Simulation summary

r²SCAN+rVV10 predicts that the reaction O-H* + B(NMe2)3 → O-B(NMe2)2* + HNMe2 (first ligand exchange) on α-cristobalite SiO2(101) with 4.9 single silanols per nm² (1.63 nm² cell) (remark: charges from the smooth valence density) has a Bader atomic charge on the reacting O centre at the saddle point of -1.53 e, a Bader atomic charge on the reacting H centre at the saddle point of 0.49 e, a Bader atomic charge on the reacting B centre at the saddle point of 2.23 e and a Bader atomic charge on the reacting N centre at the saddle point of -1.34 e.

RPBE//rev-vdW-DF2 predicts that the reaction Al(CH3CH(CH2)CH3)2Cl* → Al(CH3CH(CH2)CH3)2* + Cl* on Al-terminated D023-ZrAl3(110) (remark: this method puts whole depositions too far uphill) has an energy of reaction with all species adsorbed separately of -0.24 eV.

rev-vdW-DF2//r²SCAN+rVV10 predicts that the reaction 1/2 H2(g) → H(surface) on diamond(111), with one H on each top C atom, after adsorbing 2.3 H per nm² (lateral cell area of 0.88 nm²) (remark: r2SCAN+rVV10 missed its lab check on metals; a rebuilt layer, which a real surface needn't reach) has an integral reaction energy at this coverage, averaged from zero coverage of 1.11 eV.

RPBE-D3//r²SCAN+rVV10 gives Hf(NMe2)4 adsorbed on AlN(10-10), with one NH2 on each top Al and one H on each top N (coverage 1.08 per nm², intact) (remark: not checked against measurements) a binding energy to the surface (negative if bound) of -1.02 eV.

HSE06 on r²SCAN geometries gives an O atom (bonded to 3 Ga at 1.86 to 1.94 Å) (the higher in coupling of 2 such) in indium gallium oxide (amorphous, 1 In per 5 Ga) (defect-free, melt-quenched sample 7) (remark: such values missed their lab check; a learned potential made the glass) a ¹⁷O quadrupole coupling constant (C_Q) of 5.49 MHz.

RPBE on r²SCAN geometries gives palladium in place of an titanium atom in amorphous TiSi (unweighted average over sites) (remark: not checked against measurements; a learned potential made the glass; some hops differ from the host atom's; sites were chosen for an easy hop of the host's atom) an E$_b$(solute–V_Ti), neighbouring pair, positive for attraction of -0.01 eV.

r2SCAN gives lithium at the tantalum position (Li$_{\mathrm{Ta}}$) in Ta$_4$N$_5$ (I4/m) (element-rich limits at μ$_i$ = μ$_i$(pure element) or where a vacancy formation energy reaches zero, other compounds neglected) (remark: not checked against measurements) a heat of solution of bulk lithium at the Ta-rich limit of -0.07 eV and a heat of solution of bulk lithium at the N-rich limit of -2.02 eV.

PBEsol on r²SCAN geometries gives lanthanum at the platinum position (La$_{\mathrm{Pt}}$) in PtAl$_2$ (Fm$\bar{3}$m) (element-rich limits at μ$_i$ = μ$_i$(pure element) or where a vacancy formation energy reaches zero, other compounds neglected) (remark: not checked against measurements) a heat of solution of bulk lanthanum at the Pt-rich limit of 3.45 eV and a heat of solution of bulk lanthanum at the Al-rich limit of 0.85 eV.

HSE06 at r²SCAN's lattice gives the aluminum-beryllium pair (Al$_{\mathrm{Ga}}$–Be$_{\mathrm{i}}$) in wurtzite GaN (charge +2, Cs symmetry, local vibrational mode: the 3rd highest of 10 found about its light atoms) (remark: further local modes may be missing) a ν$_{harm}$ of 785 1/cm.

HSE06 on r²SCAN geometries predicts that an O atom (bonded to 1 In and 2 Ga at 1.83 to 2.18 Å) (the lower in coupling of 2 such) in indium gallium oxide (amorphous, 1 In per 2 Ga) (defect-free, melt-quenched sample 8) (remark: such values missed their lab check; a learned potential made the glass) has a ¹⁷O quadrupole coupling constant (C_Q) of 4.47 MHz.

PBE0-D3(BJ)//ωB97X-D3(BJ) (ωB97X-V for some structures) gives the formation of W(SiF$_2$CH$_3$)(CH$_3$)$_5$ from W(CH$_3$)$_6$ and SiF$_2$ via gas-phase insertion (remark: the same calculation in ωB97M-V missed its lab check on activation energies) a ΔH‡ (298 K, singlet path, vs. separated reactants) of -6.4 kJ/mol.

optB88-vdW//rev-vdW-DF2 predicts that the reaction HfCpCl3* → HfCl3* + (Cp)* on Hf/N-terminated HfN(100) (remark: the same calculation in rev-vdW-DF2 missed its lab check; DFT didn't follow the whole path) has an E$_{TS}$ − E$_{IS}$, with the adsorbed reactant as initial state of 0.73 eV and an E$_{TS}$ − E(gas-phase reactant) of -2.94 eV.